## Cu2VO5 [P-1]
DFT-HSE06 results
volume: 12.4 Å³ per atom

## KBe2TaO5 [R3m]
DFT-r2SCAN results
shear modulus: 86 GPa
Young's modulus: 216 GPa

## Nb4V2Si5 [Ibam]
PBEsol+DMFT at 600 K with a fixed double counting results
magnetic ions' share of the states at the poorer edge of the gap by DMFT, taken as 0 if there is no gap or a wide band sets it: 0.00 %

## Fe4Co9Be3 [P4/mmm]
revTPSS results
largest atomic moment: 2.76 μB
magnetisation: 1.66 T
size of the spin polarisation at Fermi level: 12 %
lead of parallel spins over the best other order: 55 meV per magnetic atom

## Zn3ScN3 [Pnma]
DFT-r2SCAN results
density: 5.77 g/cm³
energy above competing phases: 109 meV/atom
cohesive energy: 3.79 eV/atom

## SnMoN2 [P-3m1]
r²SCAN+rVV10 results
magnetic moment: 0.00 μB per atom

## Y4InN5 [I4/m]
DFT-PBEsol results
volume: 14.0 Å³ per atom

## Sr6Ge [P-62m]
DFT-r2SCAN results
volume: 47.0 Å³ per atom

## Co4Fe8V3O18(PO4)3 [C2]
r²SCAN+U results
calculated band gap: 0.65 eV

## CoSnO4 [Pbcn]
r²SCAN+U+rVV10 results
magnetic moment: 0.00 μB per atom

## Cu3NbO4 [I-42m]
DFT-r2SCAN results
volume: 12.3 Å³ per atom

## Nb2CrZnB4 [Pmmm]
DFT-r2SCAN results
density: 6.92 g/cm³
energy above competing phases: 170 meV/atom
cohesive energy: 5.77 eV/atom
states at Fermi level: 0.38 per eV per atom

## WMo2N6 [Pm]
DFT-r2SCAN results
density: 5.62 g/cm³
energy above competing phases: 76 meV/atom
cohesive energy: 5.70 eV/atom
states at Fermi level: 0.01 per eV per atom

## Fe4Co8Al3P [Pm-3m], double counting: fixed, kelvin: 600
r²SCAN+DMFT at 600 K with a fixed double counting results
magnetic ions' share of the states at the poorer edge of the gap by DMFT, taken as 0 if there is no gap or a wide band sets it: 0.00 %

## RbAgFeF6 [Cccm]
r²SCAN+U results
magnetic moment: 0.00 μB per atom

## CuNbO2(CO3) [Pccn]
r²SCAN+rVV10 results
volume: 11.5 Å³ per atom

## Zr2VSi [Pbcm]
DFT-r2SCAN results
remark: the magnetic order is undecided
largest atomic moment: 0.41 μB
magnetisation: 0.00 T
size of the spin polarisation at Fermi level: 0.00 %
lead of parallel spins over the best other order: -1 meV per magnetic atom

## Ta2Ir5Si [Pbam]
DFT-r2SCAN results
density: 19.02 g/cm³
energy above competing phases: 146 meV/atom
cohesive energy: 7.66 eV/atom
states at Fermi level: 0.58 per eV per atom

## Cr3O4 [I41/amd], double counting: following, bands: r2scan, kelvin: 600
r²SCAN+DMFT at 600 K, paramagnetic results
gap of the paramagnet by DMFT: 2.2 eV
paramagnet's largest lasting local moment along one axis by DMFT: 3.85 μB
largest instantaneous local moment along one axis by DMFT: 3.91 μB

## ThFe3Co2 [P6/mmm]
r²SCAN+rVV10 results
formation energy: -0.04 eV per atom

## PbSn2 [C2/m]
DFT-r2SCAN results
volume: 37.5 Å³ per atom

## LaMn2Al2 [I4/mmm]
a learned potential, on a structure that the potential relaxed and DFT didn't results
volume by a learned potential, on a structure that it relaxed and DFT didn't: 21.01 Å³ per atom
formation energy by a learned potential, on a structure that it relaxed and DFT didn't: -0.189 eV per atom
energy above rivals by a learned potential, on a structure that it relaxed and DFT didn't: 134 meV per atom

## TiNiGe [P63mc]
DFT-r2SCAN results
magnetic moment: 0.00 μB per atom

## LuMnO2(BO3) [P-1]
r²SCAN+U results
formation energy: -2.80 eV per atom